DFT results

Q: What does ωB97M-V/SMD//B3LYP-D4 with no outer waters give for the aqueous conversion of [Ce(HO2)3(H2O)4]⁺ (roughly bicapped square antiprismatic, singlet, ligand bound by 3 O and 3 OH, protonated at coordinated O ×3) to [Ce(HO2)3(H2O)3]⁺ (tricapped trigonal prismatic, singlet, ligand bound by 3 O and 3 OH, protonated at coordinated O ×3) (balanced by liquid water; ligand, in any protonation state: peroxide) (remark: not checked against measurements)?
A: The standard Gibbs energy change at 25 °C is 1.9 kJ/mol.

Task: estimate the PBE0-D3(BJ)/SMD//B3LYP-D4 with no outer waters result for the aqueous conversion of [Si(C4H4O5)(OH)3]⁻ (trigonal bipyramidal, singlet, ligand bound by 1 alcohol O and 1 carboxyl O, protonated at carboxyl O) to [Si(C4H3O5)(OH)2]⁻ (square pyramidal, singlet, ligand bound by 1 alcohol O and 2 carboxyl O) (balanced by liquid water; ligand, in any protonation state: L-malate) (remark: not checked against measurements).
Answer: standard Gibbs energy change at 25 °C 18.9 kJ/mol

Q: What does ωB97M-V/SMD//B3LYP-D4 with 12 explicit outer waters and a learned potential's vibrations give for the aqueous conversion of [Al(C4H4O6)(H2O)4]⁺ (octahedral, singlet, ligand bound by 1 alcohol O and 1 carboxyl O, protonated at alcohol O and carboxyl O) to [Al(C4H4O6)(H2O)5]⁺ (octahedral, singlet, ligand bound by 1 carboxyl O, protonated at alcohol O ×2) (balanced by liquid water; ligand, in any protonation state: L-tartrate) (remark: not checked against measurements; unsure by about 10 kJ/mol)?
A: The standard Gibbs energy change at 25 °C is 3.0 kJ/mol.

Q: What does r2SCAN-D4/SMD//B3LYP-D4 with no outer waters give for the aqueous conversion of [V(OH)2(H2O)4]⁺ (octahedral, triplet) to [V(OH)2(H2O)3]⁺ (trigonal bipyramidal, triplet) (stoichiometry completed with H₂O(l)) (remark: not checked against measurements)?
A: The standard Gibbs energy change at 25 °C is 5.0 kJ/mol.